{"compound": "PuO₂(SeO₃)", "space_group": "#11", "method": "r²SCAN+rVV10", "E_above_hull [meV per atom]": 0.0, "cohesive energy [eV per atom]": 4.91, "crystal density [g/cm3]": 6.53, "formation enthalpy with spin-orbit coupling [eV per atom]": -1.997}
{"compound": "V(SO₄)F₃", "space_group": "#60", "method": "r²SCAN+rVV10", "absolute value of the nuclear quadrupole coupling constant of sulfur [MHz]": 14.6, "highest nuclear quadrupole resonance frequency of sulfur [MHz]": 7.68}
{"compound": "YBi₂WO₈", "space_group": "#65", "method": "DFT (r2SCAN)", "⟨q_Bader⟩(Y) [e]": 2.29, "⟨q_Bader⟩(Bi) [e]": 2.14, "⟨q_Bader⟩(W) [e]": 3.13, "⟨q_Bader⟩(O) [e]": -1.21}
{"compound": "Ba2HfTiO6", "space_group": "Fm-3m", "method": "DFT (r2SCAN)", "n-type DOS effective mass [m_e]": 3.0, "300 K effective density of conduction-band states NC [per cm³]": 1.3e+20, "energy offset of the second conduction band from the first [eV]": 0.00, "mh* [m_e]": 2.0, "hole DOS mass mdh [m_e]": 6.8, "VB effective density of states at room temperature [per cm³]": 4.4e+20}
{"compound": "AlTa₃N₄", "space_group": "#221", "method": "DFT (r2SCAN)", "average volume per atom [Å^3/atom]": 10}
{"compound": "Ca₂Pd₃In", "space_group": "#166", "method": "DFT (r2SCAN)", "number of electrons in occupied 4d states per Pd atom": 9.5, "band center ε_4d − EF of occupied Pd states [eV]": -2.93, "number of electrons in occupied 5s states per In atom": 1.3, "band center ε_5s − EF of occupied In states [eV]": -6.17, "number of electrons in occupied 5p states per In atom": 2.7, "band center ε_5p − EF of occupied In states [eV]": -2.59}
{"compound": "Fe₃Rh₄Zn", "space_group": "#47", "method": "DFT (r2SCAN)", "C44 [GPa]": 73.7, "C55 [GPa]": 124, "C66 [GPa]": 120}
{"compound": "Sc₂NbFe₉", "space_group": "#166", "method": "DFT (r2SCAN)", "density of states at the Fermi energy [per eV per atom]": 0.52}
{"compound": "CrTaTe₄", "space_group": "#12", "method": "r²SCAN+rVV10", "net spin moment [Bohr magnetons per atom]": 0.0}
{"compound": "CaNi₂Rh₃", "space_group": "#191", "method": "DFT (r2SCAN)", "number of electrons in occupied 3d states per Ni atom": 8.8, "band center ε_3d − EF of occupied Ni states [eV]": -1.68, "number of electrons in occupied 4d states per Rh atom": 8.4, "band center ε_4d − EF of occupied Rh states [eV]": -2.57}
{"compound": "MgRh₃Ga₂", "space_group": "#191", "method": "DFT (r2SCAN)", "average volume per atom [Å^3/atom]": 16}
{"compound": "SrRhAl₃", "space_group": "#129", "method": "DFT (r2SCAN)", "reflectance at a wavelength of 450 nm [%]": 52, "reflectance at a wavelength of 550 nm [%]": 57, "reflectance at a wavelength of 633 nm [%]": 55, "reflectance at a wavelength of 650 nm [%]": 55}
{"compound": "ScTaSi₂O₈", "space_group": "#119", "method": "r²SCAN shifted to the HSE06 gap", "zero-frequency electronic refractive index": 1.93, "electronic contribution to the dielectric constant": 3.73, "refractive index at a wavelength of 589 nm": 1.96, "long-wavelength Δn": 0.061, "birefringence Δn at 589 nm": 0.062, "Abbe value": 44}
{"compound": "YSc₂In", "space_group": "#71", "method": "DFT (r2SCAN)", "Y 4d partial density of states at the Fermi level per eV per Y atom": 1.05, "Sc 3d partial density of states at the Fermi level per eV per Sc atom": 0.96, "In 5s partial density of states at the Fermi level per eV per In atom": 0.006, "In 5p partial density of states at the Fermi level per eV per In atom": 0.30}
{"compound": "La₃SnC", "space_group": "#221", "method": "DFT (r2SCAN)", "calculated energy gap [eV]": 0.0}
{"compound": "SrAl₂S₄", "space_group": "#66", "method": "DFT (r2SCAN)", "hole effective mass along the b axis [m_e]": 0.62, "effective mass of holes in the a direction [m_e]": 1.6, "hole effective mass along the c axis [m_e]": 1.7}